Simulation summary

Q: What does HSE06 hybrid DFT give for ZnS in #136?
A: The E_form is -0.9 eV per atom.
Experiment gives ZnS (sphalerite, F-43m) a formation enthalpy of -206 kJ/mol (298 K).

Task: estimate the r2SCAN+rVV10 result for LiSr₂AsO in #123.
Answer: E_form -1.9 eV per atom

Task: estimate the DFT (PBEsol) result for NaAuZn₂Sn in #107.
Answer: E_form -0.1 eV per atom

Q: What does revTPSS give for BaInGe in P3m1 (remark: doubtful: it includes the strain energy of another functional's geometry)?
A: The E_form is -0.5 eV per atom.

Q: What does DFT (PBEsol) give for V₃Mo₃Ge₂ in #155?
A: The E_form is -0.4 eV per atom.

Task: estimate the r2SCAN+D3(BJ) result for Mg₂WRh₃ in #123.
Answer: E_form -0.4 eV per atom

Q: What does DFT (PBEsol) give for Cs4Na3LiSe4 in I-42m?
A: The E_form is -1.1 eV per atom.

Q: What does PET-OMat-S+D3(BJ) (machine-learned potential) give for In₂GaAlSb₄ in #82?
A: The E_form is 0.0 eV per atom.

Task: estimate the HSE06 hybrid DFT result for V₄Cu₂CN in #164.
Answer: E_form -0.4 eV per atom

Q: What does MS-PBEl give for MgGa₂Te₃Se in #1?
A: The E_form is -0.6 eV per atom.

Q: What does DFT-LDA give for TiRuIrSn in I-4m2?
A: The E_form is -0.6 eV per atom.

Task: estimate the DFT (PBEsol) result for SrIrIn₂ in #63.
Answer: E_form -0.4 eV per atom

Q: What does DFT (PBEsol) give for Sr₂Al₃Sn in #166?
A: The E_form is -0.4 eV per atom.

Task: estimate the BEEF-vdW result for Zr4CuPdAs6 in I-42m.
Answer: E_form -0.7 eV per atom

Task: estimate the mBEEF result for HfPtGe2 in P4/nmm.
Answer: E_form -0.6 eV per atom

Q: What does r2SCAN+D3(BJ) give for HfPt2Se5Te in Cm?
A: The E_form is -0.7 eV per atom.